With v2-sregTM, we obtain for Zr2VMn [R-3m, no. 166] a density of states N(E) averaged over approximately E_F ± 0.4 eV of 1.012 states/eV per atom and a maximum site-projected spin moment of 1.952 Bohr magnetons. With hybrid DFT (HSE06), we obtain for Ga2SbS [C2/m] a density of states N(E) averaged over approximately E_F ± 0.4 eV of 0.318 states/eV per atom. Calculations on Pb3Si5 [Pmm2, no. 25] with BEEF-vdW yield a density of states N(E) averaged over approximately E_F ± 0.4 eV of 0.296 states/eV per atom. With DFT (PBEsol), we obtain for Y2Fe4SiGe3 [Amm2, no. 38] a density of states N(E) averaged over approximately E_F ± 0.4 eV of 0.949 states/eV per atom, a Voigt–Reuss–Hill shear modulus of 62.03 GPa, an aggregate Young's modulus Y (VRH) of 162.8 GPa, a highest Γ-point phonon frequency of the simulation cell of 404.5 cm^-1, a maximum site-projected spin moment of 0.434 Bohr magnetons and an excess enthalpy over a mechanical mixture of I4/mmm YFe2Ge2 and I4/mmm YFe2Si2 of -0.941 meV per atom. With DFT (PBEsol), we obtain for Ta3NbGa4 [Cm] a density of states N(E) averaged over approximately E_F ± 0.4 eV of 0.278 states/eV per atom, a Voigt–Reuss–Hill shear modulus of 79.62 GPa, an aggregate Young's modulus Y (VRH) of 208.4 GPa, a highest Γ-point phonon frequency of the simulation cell of 305.5 cm^-1, an excess enthalpy over a mechanical mixture of Cmcm NbGa and Cmcm TaGa of -1.603 meV per atom and a Poisson's ratio (Hill) of 0.309. With DFT (LDA), we obtain for Sc2Ag2AlIn [Pm, no. 6] a density of states N(E) averaged over approximately E_F ± 0.4 eV of 0.705 states/eV per atom. Calculations on YLu3Zr2P6 [Amm2, no. 38] (under biaxial strain of +1.5% in the (010) plane, other dimensions fixed) with hybrid DFT (HSE06) yield a density of states N(E) averaged over approximately E_F ± 0.4 eV of 0.224 states/eV per atom, an E_strain of 8.022 meV per atom and a mean biaxial stress (tension positive) of 4.072 GPa. Calculations on AuCuSn [Imm2, no. 44] with DFT (PBEsol) yield a density of states N(E) averaged over approximately E_F ± 0.4 eV of 0.307 states/eV per atom, a highest Γ-point phonon frequency of the simulation cell of 185.5 cm^-1, a ħω_p (directional average) of 7.101 eV and a direction-averaged resistivity scaling figure of merit (ρ_0λ) of 10.70 10⁻¹⁶ Ω m². Calculations on Pt8Ag [I4/mmm, no. 139] with DFT (PBEsol) yield a density of states N(E) averaged over approximately E_F ± 0.4 eV of 1.399 states/eV per atom. Calculations on Ba2Y2AsP [Imma, no. 74] (same cell size and shape as Ba2Sc2AsP) with DFT (PBEsol) yield a density of states N(E) averaged over approximately E_F ± 0.4 eV of 0.976 states/eV per atom. Calculations on CdHgSb2As2 [Pm, no. 6] with r2SCAN-L yield a density of states N(E) averaged over approximately E_F ± 0.4 eV of 0.374 states/eV per atom. Calculations on CoSn2 [Fm-3m] with r2SCAN-L yield a density of states N(E) averaged over approximately E_F ± 0.4 eV of 0.693 states/eV per atom. Calculations on YLuAgO2 [I4mm, no. 107] with HISS yield a density of states N(E) averaged over approximately E_F ± 0.4 eV of 0.145 states/eV per atom and a highest Γ-point phonon frequency of the simulation cell of 622.7 cm^-1. With HSE06+D3(BJ), we obtain for Fe2Ta2Te5Se [Pm, no. 6] a density of states N(E) averaged over approximately E_F ± 0.4 eV of 0.160 states/eV per atom, a spin polarization near the Fermi level of -4.36 %, a maximum site-projected spin moment of 3.125 Bohr magnetons and an excess enthalpy over a mechanical mixture of P21/m FeTaTe3 and P21/m FeTaSe3 of 1.123 meV per atom. Calculations on NbIn3 [Fmmm, no. 69] with HSE12s yield a density of states N(E) averaged over approximately E_F ± 0.4 eV of 0.149 states/eV per atom. Calculations on BaSrCuO2Se [I4/mmm, no. 139] with DFT (r2SCAN) yield a density of states N(E) averaged over approximately E_F ± 0.4 eV of 0.321 states/eV per atom. Calculations on Zr4Fe4AlGa [C2/m, no. 12] with OFR2 yield a density of states N(E) averaged over approximately E_F ± 0.4 eV of 0.836 states/eV per atom. Calculations on Mg3ZnZr4Rh4 [I4mm, no. 107] with r2SCAN+rVV10 yield a density of states N(E) averaged over approximately E_F ± 0.4 eV of 0.577 states/eV per atom and an excess enthalpy over a mechanical mixture of P4/nmm MgZrRh and P4/nmm ZnZrRh of 2.272 meV per atom. With MS-B86bl, we obtain for VMnSe2 [P-4m2, no. 115] a density of states N(E) averaged over approximately E_F ± 0.4 eV of 0.413 states/eV per atom and a maximum site-projected spin moment of 3.134 Bohr magnetons. With HLE17, we obtain for Ag2CdSe4 [I41/a, no. 88] a density of states N(E) averaged over approximately E_F ± 0.4 eV of 0.447 states/eV per atom. Calculations on Ca5NbO6 [C2/m, no. 12] (uniaxial strain ∥ [100]: -1.2%) with hybrid DFT (HSE06) (remark: doubtful: this method may have relaxed the cell to another structure than the given one) yield a density of states N(E) averaged over approximately E_F ± 0.4 eV of 0.212 states/eV per atom. Calculations on Cr6MnCoSn4 [I4mm, no. 107] with N12 (remark: doubtful) yield a density of states N(E) averaged over approximately E_F ± 0.4 eV of 1.104 states/eV per atom, a spin polarization near the Fermi level of 10.66 %, a maximum site-projected spin moment of 1.267 Bohr magnetons and an excess enthalpy over a mechanical mixture of P4mm Cr3MnSn2 and P4mm Cr3CoSn2 of -6.848 meV per atom. Calculations on NiCu [C2/m, no. 12] with AM05 yield a density of states N(E) averaged over approximately E_F ± 0.4 eV of 1.190 states/eV per atom. With hybrid DFT (HSE06), we obtain for Ba2CuAu [P63/mmc] a density of states N(E) averaged over approximately E_F ± 0.4 eV of 0.613 states/eV per atom, a Voigt–Reuss–Hill shear modulus of 7.97 GPa, an aggregate Young's modulus Y (VRH) of 20.84 GPa, a c11 of 42.28 GPa, a c12 of 18.35 GPa and a c13 of 7.87 GPa.